{"compound": "CaAu12In6", "space_group": "R-3", "method": "r²SCAN", "DOS at E_F [per eV per atom]": 0.31}
{"compound": "orthorhombic PtCu4Zn3", "space_group": "Pmma", "method": "r²SCAN", "width of the energy range where the principal components of Re ε differ in sign [eV]": 0.00, "interband ε_2 averaged over 800–2500 nm": 48}
{"compound": "Sc2FeRh", "space_group": "P4/mmm", "method": "r²SCAN", "volume [Å³ per atom]": 16.7}
{"compound": "triclinic Pd2Cu13", "space_group": "P-1", "method": "r²SCAN", "resistivity × MFP, worst axis [×10⁻¹⁶ Ω m²]": 9.08}
{"compound": "orthorhombic HfTaGe", "space_group": "Pnma", "method": "r²SCAN", "reflectivity at 450 nm [%]": 45, "reflectivity at 550 nm [%]": 49, "reflectivity at 633 nm [%]": 52, "reflectivity at 650 nm [%]": 52}
{"compound": "rhombohedral MgZn6Ga8", "space_group": "R-3", "method": "r²SCAN", "DOS at E_F [per eV per atom]": 0.30}
{"compound": "orthorhombic TeI3Br", "space_group": "Pmn2_1", "method": "r2SCAN+rVV10", "ΔE_hull [meV per atom]": 54, "cohesive energy of the solid [eV per atom]": 1.81, "crystallographic density D_x [g/cc]": 4.73, "spin-orbit-corrected formation energy per atom [eV per atom]": -0.140}
{"compound": "triclinic TlSnVF6", "space_group": "P1", "method": "HSE06", "maximum absolute local magnetic moment on V (atomic-sphere integration) [μ_B]": 1.49}
{"compound": "cubic Rh6In2C", "space_group": "Fm-3m", "method": "r²SCAN", "C 2p orbital occupancy per atom": 3.0, "normalized first moment of the occupied C 2p projected density of states about E_F [eV]": -6.02}
{"compound": "C3H3N7O3", "space_group": "P-1", "method": "r2SCAN+rVV10", "calculated band-gap energy [eV]": 3.28}
{"compound": "Rb2GeVF6", "space_group": "Fm-3m", "method": "HSE06", "maximum absolute local magnetic moment on V (atomic-sphere integration) [μ_B]": 2.28}
{"compound": "monoclinic C11H14BrNO3", "space_group": "P2_1", "method": "r2SCAN+rVV10", "mean atoms-in-molecules (AIM) charge on C [e]": 0.31, "mean atoms-in-molecules (AIM) charge on H [e]": 0.10, "mean atoms-in-molecules (AIM) charge on O [e]": -1.13, "mean atoms-in-molecules (AIM) charge on N [e]": -1.32, "mean atoms-in-molecules (AIM) charge on Br [e]": -0.09}
{"compound": "orthorhombic La4Ni3Ru", "space_group": "Pmm2", "method": "r²SCAN", "width of the energy range where the principal components of Re ε differ in sign [eV]": 0.00, "interband ε_2 averaged over 800–2500 nm": 41}
{"compound": "tetragonal CaAtF", "space_group": "P4/nmm", "method": "r2SCAN+rVV10 shifted to the HSE06 gap", "direct absorption onset at α = 1 μm⁻¹ [eV]": 4.17, "calculated absorption onset relative to the band gap [eV]": 0.20, "direct absorption onset at α = 10 μm⁻¹ [eV]": 4.66, "direct absorption coefficient at 589 nm [per μm]": 0.00, "limiting efficiency of a 0.5-micrometre-thick solar cell based on the direct absorption spectrum [%]": 0.0}
{"compound": "rhombohedral (S8)3(PBr3)", "space_group": "R3m", "method": "r2SCAN+rVV10", "formation energy from the elements [eV per atom]": -0.06}
{"compound": "Ni3Sn4", "space_group": "C2/m", "method": "r²SCAN", "bare plasma frequency ω_pl [eV]": 4.84, "rms electron group velocity at E_F [×10⁵ m/s]": 6.45, "resistivity–mean free path product (ρλ) [×10⁻¹⁶ Ω m²]": 14.3, "min. plasma freq. [eV]": 3.48, "largest principal value of ω_p [eV]": 5.74, "electrical resistivity times electron mean free path (ρ·λ) for transport along the best axis [×10⁻¹⁶ Ω m²]": 10.4}